{"formula": "gaseous SnH(SiH3)", "case": "name: hydrido(silyl)tin", "xc": "binary-encounter-Bethe (BEB) theory on Hartree-Fock orbitals with an ωB97M-V threshold", "remark": "not checked against measurements", "total electron-impact ionization cross section at 70 eV [Å²]": 9.63, "total electron-impact ionization cross section at 100 eV [Å²]": 8.66, "total electron-impact ionization cross section at 200 eV [Å²]": 6.15, "total electron-impact ionization cross section at 500 eV [Å²]": 3.31, "total electron-impact ionization cross section at 1000 eV [Å²]": 1.94}
{"formula": "non-crystalline Si3N4 with 4.3 surface NH2 and 4.3 surface NH per square nanometer", "case": "reaction NMe3 → C3H9N* (in which the surface's N-Si bond parts; NMe3 = trimethylamine), 1.16 nm² periodic slab, gas held at 10 Pa", "xc": "transition-state theory on optB88-vdW//r2SCAN+rVV10", "remark": "r2SCAN+rVV10 missed its lab check on sticking probabilities; its edge-sharing tetrahedra may be unusually reactive; one patch of a glass that a learned potential made; other bonds change too; the product can fall back, so it assumes a further step that takes 1 s; the slab has a lower form", "log10 of the net rate per site in s⁻¹, ignoring competing reactions (150 °C)": -9.0, "log10 of the net rate per site in s⁻¹, ignoring competing reactions (250 °C)": -9.4, "log10 of the net rate per site in s⁻¹, ignoring competing reactions (350 °C)": -10.1, "log10 of the net rate per site in s⁻¹, ignoring competing reactions (450 °C)": -10.6}
{"formula": "magnesium aluminate spinel", "case": "Cr_{i}", "xc": "r²SCAN", "Bader charge of the Cr atom (defect charge +4) [e]": 2.04, "Bader charge of the Cr atom (defect charge +3) [e]": 1.82, "Bader charge of the Cr atom (defect charge +2) [e]": 1.38, "Bader charge of the Cr atom (defect charge +1) [e]": 0.85, "Bader charge of the Cr atom (defect charge 0) [e]": 0.13, "Bader charge of the Cr atom (defect charge -1) [e]": -0.48}
{"formula": "wurtzite BeO doped with 4.17% Mg on the cation sites", "case": "zero stress, one Be46Mg2O48 special quasirandom structure (SQS), single-domain", "xc": "DFT-LDA", "remark": "not checked against measurements", "piezoelectric constant e33 [C/m²]": 0.63, "piezoelectric constant e31 [C/m²]": -0.32, "piezoelectric constant e15 [C/m²]": -0.15, "piezoelectric constant e31,f of a clamped film [C/m²]": -0.47}
{"formula": "CHNH2(ads) → CNH2(ads) + H(ads) on Si-terminated tetragonal WSi2(112)", "xc": "RPBE//rev-vdW-DF2", "remark": "the surface itself rearranges", "activation barrier from the adsorbed reactant [eV]": 0.99}
{"formula": "first transition state in the aqueous cleavage of the Si-O bond of Si(OSiH3)2(SiH3)-OSiH3 (a cluster model of silicon's native oxide) by acid hydrolysis with H3O⁺", "case": "3 further explicit waters, etchant at 1 mol/L, associative path; at this point: Si-O forms and H transfer", "xc": "B3LYP-D4/C-PCM", "Si-O distance (bond to the leaving group) [Å]": 1.844, "magnitude of the imaginary frequency [cm-1]": 206, "Si-O distance (forming bond) [Å]": 2.043, "angle between the forming bond and the bond to the leaving group [degrees]": 176}
{"formula": "reaction Cl2* → 2 Cl* on Si-terminated C49-TiSi2(021) (axes a < c < b)", "xc": "RPBE//rev-vdW-DF2", "remark": "no saddle, as the path falls straight to the products; a reactant or product has no intact minimum", "energy of the proposed path's top relative to the gas-phase reactant [eV]": -0.18}
{"formula": "HfO2 in the monoclinic P21/c phase, V substituting on 12.5% of cation sites and N on 6.25% of anion sites", "case": "unstressed, disorder represented by a single Hf28V4O60N4 quasirandom cell", "xc": "DFT-LDA", "remark": "not checked against measurements", "shortest edge of the pseudocubic cell [Å]": 5.014, "middle edge of the pseudocubic cell [Å]": 5.107, "longest edge of the pseudocubic cell [Å]": 5.201}
{"formula": "diamond cubic silicon", "case": "H_{i}, total spin moment of 0 μB in the +1 charge state and 1 μB in the 0 charge state", "xc": "DD-r2SCAN", "remark": "one charge is never the lowest (negative U); from an extrapolated curve; such barriers missed their lab check, and real ones can be far lower", "classical capture barrier from the configuration-coordinate curves (electron capture at charge +1) [eV]": 0.47}
{"formula": "gas-phase DEA reaction CFCl2I + e⁻ → CCl2I⁻ + F", "xc": "PBE0-D3(BJ)//ωB97X-D3(BJ)", "remark": "not checked against measurements", "thermochemical threshold energy at 0 K [eV]": 2.23}
{"formula": "clean α-Al2O3(0001)", "case": "Cl atom (bonded to Ta; Cl-Ta 2.36 Å) of intact adsorbed TaCl5, adsorbed at a surface density of 0.73 × 10¹⁴ per cm²", "xc": "PBEsol ΔSCF on r2SCAN+rVV10 geometries", "remark": "its lab check passed, but had no case like this", "core-level Cl 2p3/2 binding energy (from the vacuum level of the adsorbate-free surface, calibrated to one measured line) [eV]": 203.46}
{"formula": "inverse spinel zinc orthostannate", "sg": "P4_122", "case": "Gd_{Zn}, 4c site, 4 O neighbors, mean distance 1.99 Å, chemical potentials giving the lowest formation energy: Δμ(Gd) = -5.69 eV, Δμ(Zn) = -0.48 eV (elemental references)", "xc": "r2SCAN with HSE06 band edges", "remark": "the guest's 4f shell is frozen; not checked against measurements", "formation energy with Fermi level at valence band top (charge +1) [eV]": -1.66, "formation energy with Fermi level in mid gap [eV]": -0.02}
{"formula": "decomposition of adsorbed BH2OCH(CH2N(CH3)2)(CH3) to adsorbed BHOCH(CH2N(CH3)2)(CH3) and adsorbed H over Cu(111)", "xc": "RPBE//rev-vdW-DF2", "remark": "the reactant is unbound in this method, so this means little", "activation barrier from the adsorbed reactant [eV]": 0.25}
{"formula": "an O vacancy holding one H in amorphous In-Ga-Zn oxide (In:Ga:Zn = 1:3:6)", "case": "Fermi level at the conduction band minimum, against ½O2 and ½H2", "xc": "r²SCAN", "remark": "a learned potential made the glass; not checked against measurements; some of its traps are shallow in r2SCAN, and may ionise in a larger cell", "standard deviation over sites of the formation energy (charge -1) [eV]": 0.33}
{"formula": "gaseous GaMe(OtBu)", "case": "name: (tert-butoxo)(methyl)gallium", "xc": "ωB97M-V//ωB97X-D3(BJ)", "remark": "not checked against measurements", "vertical ionization energy [eV]": 7.34, "adiabatic ionization energy [eV]": 6.25, "vertical electron affinity [eV]": 1.00, "adiabatic electron affinity [eV]": 1.46, "anion vertical detachment energy [eV]": 1.72}
{"formula": "clean (110) facet of W", "case": "MoCl5 adsorbed on a full inhibitor layer of N,N-dimethylaniline (bound by PhNMe2 → C8H10N* + ½ H2; 2.0 per nm²), A = 1.48 nm² per cell", "xc": "rev-vdW-DF2//r2SCAN+rVV10", "remark": "not checked against measurements; the adsorbed precursor is ionized, so this holds only at about one per cell", "molecular adsorption energy (negative if bound) [eV]": -2.22}